Calculated properties

## Rb5TlCl2Br4 (Cm, No. 8)
r2SCAN results
mixing energy relative to Tl3ClBr2 and Rb3ClBr2 in the P-3m1 structure: 1.389 meV atom⁻¹